ferroelectric orthorhombic HfO2, N(O)–Sc(Hf) pair, charge +3, spin 1/2, on the O site with 3 Hf at a mean 2.10 Å, about C1 symmetry, nucleus: Hf with 7 O at 2.08 to 2.30 Å, 3.05 Å from the atom with the most spin by PBEsol on HSE06 geometries (remark: the electron may be partly the host's own) => net unpaired spin inside the atomic Voronoi polyhedron 0.012 electrons
sapphire (Al2O3), Tc(Al), charge 0, spin 1, about C1 symmetry, nucleus: Tc with 6 O at 2.00 to 2.06 Å, part of the defect and with the most spin by DD-PBE0 on HSE06 geometries => net unpaired spin inside the atomic Voronoi polyhedron 1.655 electrons
4H-SiC, P(Si)–Ti(Si) pair, 4H polytype, charge 0, spin 1/2, on the quasi-cubic site of Si and the quasi-cubic site of Si, about C1 symmetry, nucleus: Si with 4 C at 1.87 to 1.90 Å, 3.03 Å from the atom with the most spin by HSE06 => net unpaired spin inside the atomic Voronoi polyhedron 0.011 electrons, l = 0 projected spin population in the atom's PAW sphere 0.002 electrons, site-projected net spin of p character (PAW sphere) 0.001 electrons, d-orbital spin population in the atom's PAW sphere 0.002 electrons
zinc-blende GaP [F-43m], Cd on Ga's site next to a vacancy of P, charge +1, spin 1/2, about Cs symmetry, nucleus: Ga with 3 P at 2.32 Å, with the most spin, mean of 2 alike by PBEsol on HSE06 geometries (remark: this charge is never the stable one) => net unpaired spin inside the atomic Voronoi polyhedron 0.173 electrons